classical Monte Carlo in a field (on HSE06's couplings and r2SCAN+U's moments) predicts that CaNiO$_2$ (space group Fd-3m) (couplings: orders-hse06, transition: Curie, tesla: 5) has a peak specific magnetic entropy change (ΔB = 5 T) of 16.2 J/(kg K) and a volumetric ΔS$_{max}$ magnitude (0–5 T) of 79 mJ/(cm³ K).
classical Monte Carlo in a field (on HSE06's couplings and r2SCAN+U's moments) predicts that NiMnSc2O6 (space group P21/c) (couplings: orders-hse06, transition: Curie, tesla: 5) has a peak specific magnetic entropy change (ΔB = 5 T) of 24.1 J/(kg K) and a volumetric ΔS$_{max}$ magnitude (0–5 T) of 122 mJ/(cm³ K).
classical Monte Carlo in a field (on HSE06's couplings and r2SCAN+U's moments) gives vanadium(III) oxyfluoride (space group P2$_1$2$_1$2$_1$) (couplings: orders-hse06, transition: Curie, tesla: 5) a peak specific magnetic entropy change (ΔB = 5 T) of 10.0 J/(kg K) and a volumetric ΔS$_{max}$ magnitude (0–5 T) of 47 mJ/(cm³ K).
classical Monte Carlo in a field (on HSE06's couplings and r2SCAN+U's moments) gives Y2Mn2O7 (space group Fd-3m) (couplings: orders-hse06, transition: Curie, tesla: 5) a peak specific magnetic entropy change (ΔB = 5 T) of 10.4 J/(kg K) and a volumetric ΔS$_{max}$ magnitude (0–5 T) of 56 mJ/(cm³ K).